At the GGA-PBEsol level, Co2 Cu1 (space group P-3m1, no. 164) shows an a-axis lattice constant of 2.473 Å, a lattice constant c of 6.119 Å, a crystallographic density D_x of 9.295 g/cm^3, an avg. NN distance r_NN of 2.421 Å and a minimum distance between any two atoms of 2.395 Å. According to HSE, Cl2 Cu1 Na1 (space group P3m1, no. 156) has a calculated electronic band gap of 2.81 eV.